DFT results

| Formula | Case | Theory | Lowest optical phonon at the zone centre (negative if imaginary) [cm⁻¹] |
|---|---|---|---|
| ordered GaSe0.5S0.5 | 2D form | PET-OMAD-S (machine-learned potential) | 55.89 |